Simulation summary

Calculations on F2GdS2Y in P4mm with hybrid DFT (HSE06) yield a calculated energy gap of 2.2 eV.